According to DFT (PBEsol), Cd(IO3)2 (P21) has a net spin moment of 0.0 μB/atom. At the r2SCAN+rVV10 level, triclinic BaBe₂Cl₆ (P1, No. 1) shows a net spin moment of 0.0 μB/atom. At the DFT (r2SCAN) level, La2SnSbTe2 (P-4m2) shows a net spin moment of 0.0 μB/atom. According to r2SCAN+rVV10, Ga2Sb2Te5 (R3m) has a net spin moment of 0.0 μB/atom. At the DFT (r2SCAN) level, tetragonal LiY₂MgRh₈ (P4̄m2, No. 115) shows a net spin moment of 0.0 μB/atom. At the DFT (r2SCAN) level, orthorhombic LaCuSn₂ (Cmcm, No. 63) shows a net spin moment of 0.0 μB/atom. At the DFT (r2SCAN) level, rock-salt NaCl shows a net spin moment of 0.0 μB/atom. At the r2SCAN+rVV10 level, hexagonal Rh₃PbB₂ (P6/mmm, No. 191) shows a net spin moment of 0.0 μB/atom. At the r2SCAN+rVV10 level, tetragonal KF₂ (I4/mmm, No. 139) shows a net spin moment of 0.0 μB/atom. At the DFT (r2SCAN) level, hexagonal HfNiBi (P6₃mc, No. 186) shows a net spin moment of 0.0 μB/atom. At the DFT (r2SCAN) level, Cd2V2O7 (C2/m) shows a net spin moment of 0.0 μB/atom. At the r2SCAN+rVV10 level, tetragonal LaBi₂O₄I (P4/mmm, No. 123) shows a net spin moment of 0.0 μB/atom. At the r2SCAN+rVV10 level, orthorhombic ZrOS (Pnma, No. 62) shows a net spin moment of 0.0 μB/atom. According to r2SCAN+rVV10, tetragonal CsBa₂Br₄Cl (I4/mcm, No. 140) has a net spin moment of 0.0 μB/atom. At the DFT (r2SCAN) level, tetragonal Au₂TlPb₃ (P4̄m2, No. 115) shows a net spin moment of 0.0 μB/atom. At the DFT (r2SCAN) level, rhombohedral RbSbTe₂ (R3̄m, No. 166) shows a net spin moment of 0.0 μB/atom. According to hybrid DFT (HSE06), MgHfN2 (I41/amd) has a net spin moment of 0.0 μB/atom. At the r2SCAN+rVV10 level, rhombohedral Na₃LuF₆ (R3, No. 146) shows a net spin moment of 0.0 μB/atom. At the DFT (r2SCAN) level, orthorhombic NdAgPo₂ (P2₁2₁2₁, No. 19) (remark: 4f moments left out) shows a net spin moment of 0.0 μB/atom. At the DFT (r2SCAN) level, trigonal Lu₂Cu₂SeS₃ (P3m1, No. 156) shows a net spin moment of 0.0 μB/atom. At the r2SCAN+rVV10 level, tetragonal SrCoB (P4/nmm, No. 129) shows a net spin moment of 0.0 μB/atom. According to DFT (PBEsol), LiCdInS2 (R3m) has a net spin moment of 0.0 μB/atom. At the DFT (r2SCAN) level, tetragonal Cu₃TaPdTe₄ (P4̄2m, No. 111) shows a net spin moment of 0.0 μB/atom. According to DFT (r2SCAN), monoclinic Ga₂S₃ (Cc, No. 9) has a net spin moment of 0.0 μB/atom. According to DFT (r2SCAN), hexagonal HfMoSi (P6̄2m, No. 189) has a net spin moment of 0.2 μB/atom. According to DFT (r2SCAN), orthorhombic Th₂PaPd₅ (Amm2, No. 38) has a net spin moment of 0.0 μB/atom. At the DFT (r2SCAN) level, rhombohedral MoAl₅ (R3̄c, No. 167) shows a net spin moment of 0.0 μB/atom. At the DFT (r2SCAN) level, tetragonal TaNi₂Pt (I4/mmm, No. 139) shows a net spin moment of 0.0 μB/atom. According to DFT (PBEsol), tetragonal RbPt₂B (P4/mmm, No. 123) has a net spin moment of 0.0 μB/atom. At the r2SCAN+rVV10 level, rhombohedral K₄CdAs₂ (R3̄m, No. 166) shows a net spin moment of 0.0 μB/atom. At the r2SCAN+rVV10 level, D022 NbPd₃ shows a net spin moment of 0.0 μB/atom. At the r2SCAN+rVV10 level, trigonal AlSiS₃ (P3̄1m, No. 162) shows a net spin moment of 0.0 μB/atom.